the La-Pd-In-Ga compound LaPdIn4Ga2 in P4/mmm, no. 123 was studied in GGA-PBEsol, where its average DOS within approximately ±0.4 eV of the Fermi level equals 0.314 states/eV per atom.